Calculated properties

[DFT-PBEsol] tetragonal FeCo2Ni (I4/mmm): orbital part of the moment on the most strongly magnetic element = 0.047 μB
[DFT-PBEsol] trigonal CoCu2 (P-3m1), -1.5% (0001) biaxial strain: orbital part of the moment on the most strongly magnetic element = 0.059 μB, ΔE vs. the undeformed cell = 6.693 meV atom⁻¹, average in-plane normal stress (+ tensile, − compressive) = -6.522 GPa
[optPBE-vdW] tetragonal NbCo3 (I4/mmm), at a pressure of 6 GPa: orbital part of the moment on the most strongly magnetic element = 0.027 μB
[DFT-PBEsol] cubic NbMnRuGa (F-43m), -3% (001) biaxial strain: orbital part of the moment on the most strongly magnetic element = 0.036 μB, ΔE vs. the undeformed cell = 23.91 meV atom⁻¹, average in-plane normal stress (+ tensile, − compressive) = -9.152 GPa
[DFT-PBEsol] CrFeIr2 (Pmmm), +3% biaxial strain in the (001) plane, other dimensions held (remark: doubtful): orbital part of the moment on the most strongly magnetic element = 0.096 μB, ΔE vs. the undeformed cell = 47.28 meV atom⁻¹, average in-plane normal stress (+ tensile, − compressive) = 18.45 GPa
[DFT-r2SCAN] tetragonal HfCrIr6 (P4/mmm) (remark: doubtful): orbital part of the moment on the most strongly magnetic element = 0.019 μB
[DFT-r2SCAN] tetragonal FeIr2Rh (I-4m2) (remark: doubtful): orbital part of the moment on the most strongly magnetic element = 0.078 μB
[DFT-r2SCAN] Mn4GeC2As (P-6m2) (remark: doubtful): orbital part of the moment on the most strongly magnetic element = 0.008 μB
[DFT-r2SCAN] rhombohedral Mg2Fe3Al (R-3m) (remark: doubtful): orbital part of the moment on the most strongly magnetic element = 0.051 μB
[WC] Co2GaGe (Fm-3m), +0.75% uniaxial strain along [111]: orbital part of the moment on the most strongly magnetic element = 0.027 μB
[DFT-PBEsol] trigonal Ni2Cu (P-3m1), +1.5% (0001) biaxial strain: orbital part of the moment on the most strongly magnetic element = 0.040 μB, ΔE vs. the undeformed cell = 6.080 meV atom⁻¹, average in-plane normal stress (+ tensile, − compressive) = 5.807 GPa
[DFT-PBEsol] tetragonal FeIrPt6 (I4/mmm) (remark: doubtful): orbital part of the moment on the most strongly magnetic element = 0.075 μB